compound & space group & functional & remark & formation energy [eV/atom] & experiment \\
\hline
Ag$_4$Hg$_2$Ge$_2$Te$_3$SSe$_4$ & P1 & r2SCAN & doubtful: it includes the strain energy of another functional's geometry & -0.2 & - \\
Y$_2$Sc$_2$CSb$_2$ & I4/mmm & r2SCAN+rVV10+SOC & - & -1.1 & - \\
ZrTi2In5 & I4/mmm & HSE06 & doubtful: it includes the strain energy of another functional's geometry & -0.3 & - \\
SrCuGe & P6$_3$/mmc & r2SCAN & - & -0.5 & - \\
BaSrSI$_2$ & P1 & PET-OMAD-S+D3(BJ) (machine-learned potential) & - & -2.1 & - \\
ZrP$_2$O$_6$F$_2$ & P-3m1 & r2SCAN+D3(BJ) & - & -3.0 & - \\
Ba$_5$Sr$_2$ & R-3m & SevenNet-0 (machine-learned potential) & - & 0.0 & - \\
Zr10Cu4InGa & Cmmm & r2SCAN & - & -0.2 & - \\
Hf3GeN2 & P63/mmc & HSE06 & - & -1.3 & - \\
V$_3$Mn$_2$Al$_2$ & R-3m & PET-OMat-S (machine-learned potential) & - & -0.3 & - \\
gadolinium(III) oxide & C2/m & SevenNet-0 (machine-learned potential) & - & -3.5 & Gd2O3 (Ia-3): formation enthalpy = -1819.6 kJ/mol, or -3.7718 eV/atom (298.15 K) \\
Cs$_2$Rb$_2$Na$_8$AsP$_3$ & Fmm2 & rMS-RPBEl & doubtful: it includes the strain energy of another functional's geometry & -0.3 & - \\
Ag$_2$In$_2$GeO$_6$ & C2/m & LDA & doubtful: it includes the strain energy of another functional's geometry & -1.4 & - \\
MgAg2I4 & I-42m & r2SCAN+D3(BJ) & doubtful: it includes the strain energy of another functional's geometry & -0.8 & - \\
BaScAuS$_3$ & Cmcm & r2SCAN & - & -1.7 & - \\
Ba6Sr2Pd & Fm-3m & SevenNet-l3i5 (machine-learned potential) & - & -0.2 & - \\